Computed values

- (110) Mg3HfPd4 surface (P4/mmm), t_film = 11.5 Å: GGA-PBEsol computed band gap 0.00 eV
- CdZnO2 (Pna21): HSE06 computed band gap 1.61 eV
- (010) YTaN2 surface (Pnma), t_film = 8.0 Å: HSE12s+SOC computed band gap 0.00 eV
- Np (P4/nmm): r²SCAN+SOC D(E) averaged from about 0.2 eV below to about 0.2 eV above EF 2.082 states/eV per atom